DFT results

| formula | case | method | remark | electron affinity E_vac − E_C (bulk E_C, avg. of both faces) [eV] |
|---|---|---|---|---|
| substrate-free HfO2 film 5 cation layers thick, cut parallel to the (-111) plane of the monoclinic P21/c crystal | 2 O per face in a 44 Å² surface unit cell, each replaced with 2 F | r²SCAN+rVV10 | not checked against measurements; the k-mesh can miss a band edge | 3.76 |
| a free-standing (-111) film of 5 cation layers cut from monoclinic (P21/c) ZrO2 | with 3 HCl taken up on each face per 44 Å² cell | one-shot HSE06 on r²SCAN+rVV10 orbitals and geometries | not checked against measurements; sensitive to the arrangement of H; the k-mesh can miss a band edge | 4.19 |
| isolated slab with 6 metal-atom layers built from bulk antipolar Pbca Hf0.5Zr0.5O2 in the (001) orientation | Miller indices referred to a 10.0 × 5.2 × 5.1 Å cell, alternating Hf and Zr planes, clean surface | r²SCAN+rVV10 | not checked against measurements; the k-mesh can miss a band edge | 2.79 |